Simulation summary

Formula, Case, Functional, Remark, ¹⁷O C_Q [MHz]
amorphous InGaZnO4 generated with a cooling rate of 3 K/ps, "O atom (bonded to 3 In at 2.05 to 2.17 Å), defect-free, quenched sample 1", LAK on r²SCAN geometries, such values missed their lab check; a learned potential made the glass, 4.41